DFT results

Calculations on Ho-doped tetragonal (P42/nmc) Hf0.5Zr0.5O2 with Ho on 18.8% of cation sites and compensating vacancies on 4.69% of O sites (no applied stress, one SQS realization with cell contents Hf13Zr13Ho6O61) with r²SCAN+rVV10 (remark: the tetragonal cell is distorted, and is tetragonal only on average; nearer to cubic than to tetragonal) yield a mean Born effective charge of Ho of 3.96 e, a mean Born effective charge of Hf of 5.25 e, a mean Born effective charge of Zr of 5.34 e and a mean Born effective charge of O of -2.65 e.
Calculations on Ho-doped m-HfO2 (P21/c), 18.8 cat% Ho, with 4.69% compensating O vacancies (no applied stress, one SQS realization with cell contents Hf26Ho6O61) with r²SCAN+rVV10 yield a mean Born effective charge of Ho of 3.87 e, a mean Born effective charge of Hf of 5.04 e and a mean Born effective charge of O of -2.53 e.